First-principles data

bare Ru(0001), reaction NiCp2 → C10H9Ni* + H* (by C-H scission; NiCp2 = bis(cyclopentadienyl)nickel) at a full inhibitor layer of (dimethylamino)trimethylsilane (bound by SiMe3(NMe2) → SiC5H14N* + ½ H2; 1.9 per nm²), less one molecule per cell,, 1.57 nm² cell
functional: rev-vdW-DF2//r2SCAN+rVV10
remark: not checked against measurements; a higher saddle may lie on the way
transition-state energy (relative to the separated reactants): -2.34 eV
activation barrier (from the adsorbed state): 1.19 eV
shift of the transition-state energy by the inhibitor (inhibited less uninhibited surface, each at its best site): 1.30 eV

bare TiN(100), reaction RuCpEt(CO)2 → Ru(C5H5)(CO)2* + Et* (RuCpEt(CO)2 = dicarbonyl(cyclopentadienyl)(ethyl)ruthenium) at a full inhibitor layer of acetylacetone (enol) (bound by Hacac → C5H7O2* + ½ H2; 3.4 per nm²), less one molecule per cell,, 1.78 nm² cell
functional: rev-vdW-DF2//r2SCAN+rVV10
remark: not checked against measurements; its electronic state is in doubt
transition-state energy (relative to the separated reactants): 0.94 eV
activation barrier (from the adsorbed state): 1.28 eV
shift of the transition-state energy by the inhibitor (inhibited less uninhibited surface, each at its best site): 1.00 eV

a-SiO2 (4.1 OH/nm²), reaction O-[C3H9Si]* + GaMe3 → O-GaMe2* + [C3H9Si]Me (GaMe3 = trimethylgallium) at a full inhibitor layer of (dimethylamino)trimethylsilane (bound by SiMe3(NMe2) + H* → SiC3H9* + C2H7N; 2.8 per nm²), 1.45 nm² supercell
functional: rev-vdW-DF2//r2SCAN+rVV10
remark: not checked against measurements; one patch of a glass that a learned potential made; the slab has a lower form
transition-state energy (relative to the separated reactants): 1.78 eV
activation barrier (from the adsorbed state): 2.18 eV
reaction energy (from the separated reactants to the adsorbed products): -0.01 eV
reaction energy (from the separated reactants to the separated products): 0.33 eV

OH-covered m-HfO2(-111) (terminal hydroxyls: 2.3 nm⁻², bridging hydroxyls: 2.3 nm⁻²), reaction O-H* + HfCl4 → O-HfCl3* + HCl at a full inhibitor layer of butanethiol (bound by BuSH + OH* → C4H9S* + H2O; 3.8 per nm²), 1.31 nm² supercell
functional: rev-vdW-DF2//r2SCAN+rVV10
remark: not checked against measurements; from a constrained structure, not a true saddle; the true top may be higher
transition-state energy (relative to the separated reactants): 0.72 eV
activation barrier (from the adsorbed state): 1.54 eV
shift of the transition-state energy by the inhibitor (inhibited less uninhibited surface, each at its best site): 2.69 eV

pristine Cu(111), reaction [C4H9S]* + Co(CO)3(NO) → [C4H9S]Co(CO)2(NO)* + CO at a full inhibitor layer of butanethiol (bound by BuSH → C4H9S* + ½ H2; 6.1 per nm²), 1.48 nm² supercell
functional: rev-vdW-DF2//r2SCAN+rVV10
remark: not checked against measurements; from a constrained structure, not a true saddle
transition-state energy (relative to the separated reactants): 3.55 eV
activation barrier (from the adsorbed state): 3.84 eV

bare W(110), reaction Hf(NMe2)4 → Hf(NMe2)3* + NMe2* (Hf(NMe2)4 = tetrakis(dimethylamido)hafnium) at a full inhibitor layer of CF3C2H4SH (bound by CF3C2H4SH → C3H4SF3* + ½ H2; 6.1 per nm²), less one molecule per cell,, 1.48 nm² cell
functional: optB88-vdW//r2SCAN+rVV10
remark: not checked against measurements; a surface atom is drawn up, over an unknown barrier; from a constrained structure, not a true saddle; the reference layer relaxed to a lower form
transition-state energy (relative to the separated reactants): 4.11 eV
activation barrier (from the adsorbed state): 4.93 eV
shift of the transition-state energy by the inhibitor (inhibited less uninhibited surface, each at its best site): 7.07 eV